Calculated properties

the stannic oxide (0001) surface (space group P3₂21) (film thickness 6.4 Å) was studied in DFT-PBE, where its CBM depth below vacuum equals 6.53 eV. Experiment gives SnO2 (P42/mnm) an electron affinity of 4.3 eV.
Within DFT (r2SCAN), substitutional Cu on the Cd site in MgCdZnO₃ (space group P2₁/m) (1-in-4 replacement) is found to have a substitutional energy of 1.27 eV.